First-principles data

compound; symmetry; system; functional; remark; E_form [eV]
orthorhombic Na2Ga2GeS6; Fdd2, no. 43; neutral native sodium interstitial (Na(i)), 44-atom simulation cell, with respect to the elemental phases; BEEF-vdW; doubtful: it includes the strain energy of another functional's geometry; 0.0
Mg2FeRh4Ge; P4/mmm; neutral Rh-on-Mg antisite (site 1 of 2), 32-atom cell, from the pure elements; r²SCAN; -; 2.0
tetragonal Ag2GaAlO4; I-4, no. 82; neutral hydrogen interstitial (H(i)), 32-atom simulation cell, with respect to the elemental phases; BEEF-vdW; doubtful: it includes the strain energy of another functional's geometry; 0.9
triclinic TeI4; P-1, no. 2; neutral iodine vacancy (VI) (site 4 of 4), 30-atom supercell, I-rich conditions; r2SCAN+D3(BJ); doubtful: it includes the strain energy of another functional's geometry; 1.4
Fe5CoGe6; P2/m; neutral Ge vacancy (next to 2 Co and 4 Fe), 24-atom cell, from the pure elements; r2SCAN+rVV10; doubtful: it includes the strain energy of another functional's geometry; 1.5
triclinic Rb4Fe2S5; P-1, no. 2; neutral iron vacancy (VFe) (site 2 of 2), 44-atom simulation cell, with respect to the elemental phases; HSE; "not the ground state; doubtful: it includes the strain energy of another functional's geometry"; 2.3
trigonal CaLaAl2Si2; P-3m1, no. 164; neutral native calcium interstitial (Ca(i)), 24-atom simulation cell, with respect to the elemental phases; GAM; doubtful: it relaxed to a cell whose proportions differ from the given one's by over 8%; 2.6
Pt3S4Te2; C2/m; neutral S vacancy, 27-atom cell, from the pure elements; r²SCAN; doubtful: it includes the strain energy of another functional's geometry; 1.7
tetragonal NbNi2; I4/mmm, no. 139; neutral antisite nickel on the niobium sublattice (NiNb), 27-atom supercell, Ni-rich conditions; mBEEF; doubtful: it includes the strain energy of another functional's geometry; 0.7
triclinic Pd2F5; P-1, no. 2; neutral fluorine vacancy (VF) (site 5 of 5), 28-atom supercell, F-rich conditions; HSE; doubtful: it includes the strain energy of another functional's geometry; 1.7
Pd8Zn2P; P4/mmm; neutral Zn vacancy, 44-atom cell, from the pure elements; r2SCAN+D3(BJ)-ATM; -; 2.8
orthorhombic MgSiO3; Imm2, no. 44; neutral oxygen vacancy (VO) (site 4 of 4), 30-atom simulation cell, with respect to the elemental phases; DFT-LDA; doubtful: it includes the strain energy of another functional's geometry; 6.9
MgCd4HgTe6; Cm; neutral Te vacancy (site 6 of 6), 36-atom cell, from the pure elements; r²SCAN; -; 2.0
trigonal SrSbAsO6; P312, no. 149; neutral oxygen vacancy (VO), 27-atom simulation cell, with respect to the elemental phases; HSE; -; 3.5
tetragonal BeNi2Si; P4/mmm, no. 123; neutral antisite nickel on the silicon sublattice (NiSi), 32-atom simulation cell, with respect to the elemental phases; PET-OMat-S (machine-learned potential); -; 0.0
hexagonal SrNiCuSi; P-6m2, no. 187; neutral native copper interstitial (Cu(i)), 32-atom simulation cell, with respect to the elemental phases; HSE; doubtful: it includes the strain energy of another functional's geometry; 1.3